Computed values

Within r2SCAN+SOC + Boltzmann transport with a constant mean free path, SnP (tin monophosphide) (I4mm) (relaxed using the r2SCAN functional) (remark: not checked against measurements) is found to have a relative resistivity change in a transverse magnetic field (orbital effect, averaged over three axes, B times mean free path of 100 T nm) of 0.33 %, a relative resistivity change in a transverse magnetic field (orbital effect, averaged over three axes, B times mean free path of 1000 T nm) of 13 %, a longitudinal orbital magnetoresistance Δρ/ρ at Bℓ = 100 T nm, averaged over three axes of 0.068 % and a longitudinal orbital magnetoresistance Δρ/ρ at Bℓ = 1000 T nm, averaged over three axes of 2.8 %. interstitial H in amorphous Ga-Zn-O with an Ga/Zn atomic ratio of 1/2 (number of atoms: 156, sample index: 2, Fermi level: CBM, reference: ½H2) was studied in DFT (r2SCAN) (remark: a learned potential made the glass; not checked against measurements; includes a lasting rearrangement of the glass), where its formation energy E_f at the most favorable site for OH with two neighboring trapped electrons at charge -1 equals 0.43 eV. CoSi2 (cobalt disilicide) (Fm-3m) (cubic fluorite, shear plane (001), shear direction [100], all other σij = 0) was studied in DFT (PBEsol) (remark: the same calculation in r2SCAN missed its lab check; in r2SCAN an instability sets in before the peak), where its theoretical strength in shear τth (first local maximum of the Cauchy stress) equals 11.8 GPa. Within DFT (r2SCAN), an O atom (bonded to 2 In and 2 Ga; 3.16 Å from the defect) at an O vacancy holding one H (charge -1; as H on metal; the missing O was bonded to 1 In, 1 Ga and 2 Zn; nearest metals Ga at 1.7 Å, Zn at 2.0 Å, Zn at 2.4 Å, In at 3.1 Å and Ga at 3.2 Å) in amorphous InGaZnO4 (remark: not checked against measurements; a learned potential made the glass; it may ionize in a larger cell; metals trap two of the electrons, and in HSE06 such forms are almost never as stable as charge +1; without the cell's charged background, about 0.2 eV higher per unit of positive charge; with the core hole its sign may differ) is found to have an initial-state O 1s core-level binding energy shift relative to the O average in the defect-free film of -0.17 eV and an initial-state ΔBE(O 1s) vs. the same atom without the defect of 0.00 eV. Within hybrid DFT (HSE06), Si dangling bond (Ge, O, Si back bonds) near the interface in HfO2/SiO2/Si0.5Ge0.5(001) strained to match Si (0.4 Å inside Si0.5Ge0.5 from its lower (001) interface with SiO2 (interface 4)) (remark: one site in one model; one charge is only metastable; this method failed its lab check on Si and SiC) is found to have a vertical charge transition level above the Si0.5Ge0.5 VBM (charge +1 → 0) of 0.43 eV, an energy gained by relaxing the defect in charge state 0 from the geometry of charge state +1 of 0.60 eV and a total mass-weighted displacement, +1/0 of 3.8 amu^½ Å. Within CCSD(T)//ωB97X-D3(BJ), gaseous Zr(NH2)(NMe2) (name: amido(dimethylamido)zirconium) (remark: not checked against measurements; a ground state's spin is unsure) is found to have an AIE of 5.70 eV, a vertical electron affinity of 0.43 eV and an adiabatic electron affinity of 0.56 eV. Within DFT-LDA, the antipolar Pbca phase of ZrO2 with La and Ta substituted on 12.5% and 12.5% of the cation sites, respectively (σ = 0, single SQS configuration, Zr24La4Ta4O64) (remark: not checked against measurements) is found to have a shortest pseudocubic lattice parameter of 5.052 Å, an intermediate axis length of the pseudocubic unit cell of 5.089 Å and a longest pseudocubic lattice parameter of 5.238 Å. Calcium replacing cadmium at the intrinsic stacking fault on the (111) plane in CdTe (cadmium telluride) (F-43m) (charge state 0) was studied in DFT (r2SCAN), where its Bader charge of Ca at the site nearest the fault plane equals 1.47 e, its distance between calcium and its closest atom, for Ca on the site nearest the fault plane equals 3.018 Å, its calcium Bader net charge away from the fault (bulk-like site) equals 1.47 e, its nearest-neighbor distance of Ca far from the fault equals 3.017 Å and its relaxation volume far from the fault equals 16.9 Å3.